{"compound": "LiRa3Ti5Ta3O21", "space_group": "#36", "method": "r2SCAN meta-GGA", "volume [Å³/atom]": 12.9}
{"compound": "ScTa(PO4)2(SO4)", "space_group": "Cc", "method": "r2SCAN meta-GGA", "volume [Å³/atom]": 14.6}